First-principles data

## HfZr2W3N6 (P3)
LDA results
density of states within about 0.4 eV of the Fermi energy: 0.165 states/eV per atom